(11-20)-oriented Fe2Co2PtNi surface (P-3m1), 8.1 Å slab
functional: LDA
density of electronic states g(E) within roughly 0.2 eV on either side of the Fermi level: 1.040 states/eV per atom
near-EF spin polarization: -60.42 %
largest on-site spin moment: 2.957 μ_B

Ir2Si (Pnma)
functional: r²SCAN+rVV10
density of electronic states g(E) within roughly 0.4 eV on either side of the Fermi level: 0.442 states/eV per atom

Bi2Si3O9 (P63/m), Hg_Bi, 1 out of 4
functional: PBEsol
calculated widest DOS gap near the Fermi level EF: 2.698 eV
calculated gap between the highest occupied and lowest unoccupied levels: 0.000 eV

Ti2Cr2CN3 (R-3m), (11-20) surface, 5.9 Å film
functional: r2SCAN
remark: doubtful: it includes the strain energy of another functional's geometry
γ_surf: 2.77 J/m²

(110)-oriented Nb2W6Mo3 surface (C2/m), 8.8 Å slab
functional: r²SCAN+SOC
density of electronic states g(E) within roughly 0.2 eV on either side of the Fermi level: 0.768 states/eV per atom

HPb2PF10 (P-1), O_F (site 3 of 5), 5% O substitution
functional: r²SCAN+rVV10
net spin magnetisation per cell: 1 μ_B
largest on-site spin moment: 0.934 μ_B

In7GaSe5S3, Ge substituting for In (site 1 of 7) in a sheet, 1 in 14
functional: r2SCAN
ΔE_sub: 1.88 eV

Ru6RhAl7 (P4/mmm), Ni_Ru (site 3 of 3), 8.33% Ni substitution
functional: AM05
density of electronic states g(E) within roughly 0.4 eV on either side of the Fermi level: 0.620 states/eV per atom